First-principles data

Si substituting for Mo at the coincidence interface of tetragonal MoSi2(110) with O-terminated α-quartz SiO2(0001), one antisite atom per 1.59 nm², matched at 9:7 surface cells, rotated by 19°, SiO2 strained by 4.4% and 4% by DFT-PBEsol (remark: the same calculation in r2SCAN missed its lab check; an idealized interface, with no sites tried inside the SiO2; the partner has distorted; the conductor would break within itself first; the fracture surfaces are metastable; the bare oxygen-rich face may have a lower form) -> ΔW_sep per antisite (Rice–Wang), antisite on the MoSi2 fracture surface, negative if embrittling -0.76 eV
Mo substituting for Si at the coincidence interface of tetragonal MoSi2(110) with two sheets of graphene, one antisite atom per 0.71 nm², matched at 4:13 surface cells, rotated by 13.9°, graphene strained by 2.1% and 1.8% by r²SCAN+rVV10 (remark: the same calculation in r2SCAN missed its lab check; an idealized interface, with no sites tried inside the graphene) -> Rice-Wang change in the work of separation per antisite atom (negative if embrittling) (antisite atom on the graphene fracture surface) 6.25 eV, change in the work of separation per area (antisite atom on the graphene fracture surface) 1.42 J/m²
Al substituting for Cu at the coincidence interface of Al-terminated θ-CuAl2(001) with N-terminated WC-type TaN(0001), single antisite per 1.08 nm², domain-matched 3:15 in surface cells, rotated 15°, residual strain of 0.1% and -3.7% in the TaN by RPBE (remark: the same calculation in r2SCAN missed its lab check; an idealized interface, with no sites tried inside the TaN; the conductor would break within itself first; the fracture surfaces are metastable) -> ΔW_sep per antisite (Rice–Wang), antisite on the CuAl2 fracture surface, negative if embrittling -0.05 eV